formula & space group & functional & lowest hole effective mass in any crystal direction [m_e] & largest principal effective mass of holes [m_e] & energy separation between the highest and second-highest valence bands at the VBM k-point [eV] & minimum CB to CB+1 separation ΔE_min around the CBM [eV] & minimum splitting between the top two valence bands near the VBM [eV] \\
\hline
BaSb2O6 & P-31m & a calculation of effective masses (r2SCAN on HSE06's structure, without spin-orbit coupling) & 3.19 & 5.47 & 0.39 & 2.79 & 0.00 \\